Calculated properties

With GW (G₀W₀@PBE), we obtain for SiGe (P-6m2) (-0.5% biaxial strain in the (10-10) plane) a calculated band gap E_g of 0.79 eV. Experimentally, Si0.5Ge0.5 (alloy, amorphous) has an optical gap of 1.43 eV (film, hydrogenated a-Si,Ge:H, about 50 at.% Ge, magnetron sputtered, Tauc plot). Calculations on B2NP (R3m) (Pm order with 50% unlike pairs) with DFT-PBE yield a volume per atom of 8.9 Å³ per atom. With PET-MAD-S 1.6 (machine-learned potential), we obtain for BaGeMoO6 (P312) (remark: without LO-TO splitting) an ω_max(Γ) of 768 cm^-1. With PBE+U, we obtain for NaCoS2O8 (Pnnm) a heat of formation of -1.82 eV atom⁻¹.